isolated slab with 8 metal-atom layers built from bulk P42/nmc HfO₂ in the (110) orientation, each surface loses 2 O per 26 Å² cell and gains 2 F per O lost, hkl referred to a 3.6 × 3.6 × 5.2 Å cell by r2SCAN+rVV10 (remark: not checked against measurements; it may have no barrier to the lower form; only metastable) -> surface energy γ (mean of both faces, relative to the crystal and free HF and H2O at 0 K) -1.49 J m⁻², energy with respect to the bulk monoclinic (P21/c) phase and isolated HF and H₂O molecules at 0 K -175.4 meV per cation, reaction energy relative to the bare film per O replaced by 2 F, consuming HF and releasing H₂O (negative if favorable) -2.962 eV, energy relative to the most stable structure found for this film 62 meV per cation, vacuum-level difference ΔE_vac between the two sides (absolute value) 0.03 eV, change in ionization potential relative to the bare film (from the bulk VBM, averaged over both surfaces) -0.04 eV